Computed values

A Co-on-Hf substitution in hafnon (hafnium orthosilicate) (charge -3, S = 1, approximately C2v symmetry) was studied in HSE, where its total cobalt spin population equals 1.96 electrons, its total hafnium spin population equals -0.01 electrons, its total oxygen spin population equals 0.06 electrons and its total silicon spin population equals 0.00 electrons.